- diamond cubic Si (Fd-3m, cubic), B_Si–Sb_Si pair, charge state 0: r2SCAN meta-GGA (remark: such values missed their lab check; one k-point can split like atoms by about 0.3 eV; the frozen core may make Si's shifts 10 to 20% too large) initial-state Si 2p binding-energy shift from the perfect crystal (mean over 3 atoms 2.6 Å from the defect's centre) -0.04 eV, initial-state Si 2p binding-energy shift from the perfect crystal (mean over 3 atoms 3.2 Å from the defect's centre) 0.31 eV, initial-state Si 2p binding-energy shift from the perfect crystal (mean over 5 atoms 3.9 Å from the defect's centre) -0.03 eV, initial-state Si 2p binding-energy shift from the perfect crystal (mean over 3 atoms 4.6 Å from the defect's centre) -0.10 eV, initial-state Si 2p binding-energy shift from the perfect crystal (mean over 2 atoms 5.1 Å from the defect's centre) 0.10 eV